DFT results

Task: estimate the HISS result for P on Si's site with added H near the interface of SiO2 on Si(001) (model 3) (0.3 Å into the Si from interface 1) (remark: one site in one model; the passivant doesn't stay bonded at the defect; not checked against measurements).
Answer: E(products) − E(reactants) for passivation by atom exchange with molecular H2, with εF at silicon midgap -1.17 eV

Q: What does HISS give for N on Si's site with added H near the interface of HfO2 on Si(001) (2.1 Å into the Si from interface 1, the upper (001) face of Si against HfO2) (remark: one site in one model; includes a wider rearrangement of the stack; not checked against measurements)?
A: The E(products) − E(reactants) for passivation by atom exchange with molecular H2, with εF at silicon midgap is -0.96 eV.